DFT results

In4NSb3 (P3m1); PBE (remark: doubtful: it includes the strain energy of another functional's geometry); E_f 0.20 eV/atom
aluminium phosphate (I-4, #82); SevenNet-l3i5 (machine-learned potential); E_f -2.67 eV/atom [measured: AlPO4 (phase not stated): formation enthalpy = -1733.8 kJ/mol (single crystal, 298 K)]
CoRh (P-6m2, #187); r²SCAN+rVV10; E_f 0.01 eV/atom
AuHf2 (I4/mmm, #139); LDA; E_f -0.46 eV/atom
ordered Cd0.75Zn0.25Se (Pc, #7); r2SCAN; E_f -0.77 eV/atom
TlVO3 (Pbcm); r2SCAN; E_f -2.10 eV/atom
GeSi7 (Amm2); LAK (remark: doubtful: it includes the strain energy of another functional's geometry); E_f 0.01 eV/atom
KO6Ti2Y (Amm2, #38); SevenNet-0 (machine-learned potential); E_f -3.03 eV/atom
Al2GaInP4 (P1, #1); PET-OMat-S (machine-learned potential); E_f -0.46 eV/atom
MgPbS2 (P-6m2, #187); vdW-DF-C09 (remark: doubtful: it includes the strain energy of another functional's geometry); E_f -0.81 eV/atom
ordered Zn0.5Hg0.5Te (P3m1, #156); vdW-DF-cx; E_f -0.18 eV/atom
MoN3TiZr (P3m1, #156); PET-OMat-S (machine-learned potential); E_f -1.23 eV/atom
AlBi2O6Sc (R3, #146); PBEsol; E_f -2.14 eV/atom
ordered Sc0.5Ga0.5N (R-3m, #166); BLYP (remark: doubtful: it includes the strain energy of another functional's geometry); E_f -0.84 eV/atom
Ga3N7Sc4 (Cm, #8); r2SCAN (remark: doubtful: it includes the strain energy of another functional's geometry); E_f -1.30 eV/atom
Ag4O8V3Zn (C2/m, #12); PBE+U; E_f -1.64 eV/atom
CdO2Sn (P4mm, #99); MACE-MPA-0 (machine-learned potential) (remark: doubtful: it includes the strain energy of another functional's geometry); E_f -1.11 eV/atom
HfMo2W2Zr (Imm2, #44); PET-MAD-S 1.6 (machine-learned potential); E_f -0.14 eV/atom
Ag2Nb4O11 (C2/m, #12); PBEsol; E_f -2.19 eV/atom
ordered In0.5Ga0.5As (P3m1, #156); PBEsol; E_f -0.21 eV/atom
AlGa2O6Y (Cm, #8); r2SCAN; E_f -2.74 eV/atom
Ga6PAs5 (P3m1); PBE; E_f -0.34 eV/atom
Sr2TiSnO6 (P4/mmm); SCAN (remark: doubtful: it includes the strain energy of another functional's geometry); E_f -3.01 eV/atom
T2-B2SiTa5; LDA (remark: doubtful: it includes the strain energy of another functional's geometry); E_f -0.69 eV/atom
silver thiogallate (R3m, #160); PBEsol+D3; E_f -0.48 eV/atom [measured: AgGaS2 (I-42d): formation enthalpy = -302.8 kJ/mol (298 K, EMF)]
N5Nb2Ta2Zr (R3m, #160); r2SCAN; E_f -1.22 eV/atom
Bi5Sb3 (R3m, #160); PBE+rVV10L; E_f 0.00 eV/atom
CrGaMn2N (P4/mmm, #123); rSCAN (remark: doubtful: it includes the strain energy of another functional's geometry); E_f -0.21 eV/atom
HfPt2Si (P21/m, #11); PET-OMat-S (machine-learned potential) (remark: doubtful: it relaxed to a cell whose proportions differ from the given one's by over 8%); E_f -0.84 eV/atom
F6Mn3O6P4 (I-43m, #217); PBE+U; E_f -2.36 eV/atom
SnSiO4 (P2); PBE (remark: doubtful: this method may have relaxed the cell to another structure than the given one); E_f -1.91 eV/atom
NbO6Sn2Zr (R3m, #160); PBEsol; E_f -2.22 eV/atom